First-principles data

| compound | system | theory | remark | result |
|---|---|---|---|---|
| amorphous HfO2 with 6.7 OH per nm² | reaction O-H* + SiH3Me → O-SiH2Me* + H2 (SiH3Me = methylsilane), 1.19 nm² cell, gas at 10 Pa | transition-state theory on HSE06-D3(BJ)//r²SCAN+rVV10 | not checked against measurements; one patch of a glass that a learned potential made; other bonds change too | Arrhenius activation energy of desorption of the gaseous product (250 °C) 0.02 eV; log10 of the rate constant of desorption of the gaseous product in s⁻¹ (250 °C) 12.7 |
| clean (110) facet of Mo | H2 adsorbed on a full inhibitor layer of hexanethiol (bound by HexSH → C6H13* + S* + ½ H2; 2.6 per nm²), 1.54 nm² cell | rev-vdW-DF2//r²SCAN+rVV10 | r2SCAN+rVV10 missed its lab check on layers' densities and losses | molecular adsorption energy (negative if bound) -0.09 eV |